First-principles data

- FeSi-type RuSi (P213), Re substituting for Si, 1 in 16: r2SCAN meta-GGA a 4.720 Å, average bond length at the dopant site (13 nearest neighbors) 2.713 Å, per-atom volume change ΔV/V_0 0.662 %
- TbIr3B2 (P6/mmm), Ga substitutional on B, substitution level 1/12: HSE06 hybrid DFT D(E) averaged from about 0.4 eV below to about 0.4 eV above E_F 0.275 states/eV per atom, spin polarization P close to the Fermi level -2.54 %, total spin moment per cell 36.53 Bohr magnetons, max. atomic spin moment m_s 6.051 Bohr magnetons
- In4AlP3Sb2 (I-4m2), (100) slab, 4.3 Å thick film: r2SCAN+D3(BJ)-ATM surface energy per unit area 0.60 J/m²
- Ba5Ag (P4/mmm), (110) surface, 8.8 Å film: r2SCAN+SOC surface energy per unit area 0.34 J/m²
- Y4RuNi3 (P4/mmm): HSE06 hybrid DFT theoretical energy band gap 0.00 eV
- zinc blende BeS: PBE0 theoretical largest eigenvalue gap in the neighborhood of the Fermi level 4.793 eV, theoretical highest occupied to lowest unoccupied eigenvalue gap 4.793 eV; vs experimental value: band gap = 5.5 eV
- WNi4 (I4/m), (101) slab, 6.0 Å thick film: r2SCAN+rVV10 electron work function 4.91 eV
- zinc blende CdTe, Si substitutional on Te, substitution level 1/16: WC (remark: doubtful) total spin moment per cell 0.171 Bohr magnetons, max. atomic spin moment m_s 0.050 Bohr magnetons
- InSbTe2 (P21/m), free-standing 2D crystal, 1 monolayer: r2SCAN+rVV10 E_form -0.10 eV/atom
- BaTi2AlO6 (Cm), neutral H interstitial, 30-atom cell, from the pure elements: PET-OMat-S (machine-learned potential) E_form 0.67 eV
- BaCuN (P42/mmc), neutral Ba monovacancy, 24-atom host supercell: HSE06 hybrid DFT theoretical highest occupied to lowest unoccupied eigenvalue gap 0.000 eV
- In5N4P (R3m): HSE12 D(E) averaged from about 0.2 eV below to about 0.2 eV above E_F 0.051 states/eV per atom
- ZrSHCl (R3m): GGA-PBEsol average electron effective mass 0.95 mₑ
- Ni3Sn2Sb (Cmcm), (110) slab, 11.8 Å thick film: HSEsol electron work function 4.71 eV
- GeSiS3 (P21/c), sheet, 1 layer: HSE06 hybrid DFT E_vac − E_VBM 6.41 eV
- K2SrCd2O4 (C2/m), (010) slab, 5.6 Å thick film: DFT-LDA theoretical E_g (direct) 1.424 eV